Calculated properties

compound & symmetry & system & functional & calculated smallest direct gap [eV] \\
\hline
Se$_5$Sn & C2/m, #12 & freestanding sheet, 1 ML & HSE12s & 1.610 \\
BRbS$_2$ & R-3c, #167 & - & DFT (r2SCAN) & 3.153 \\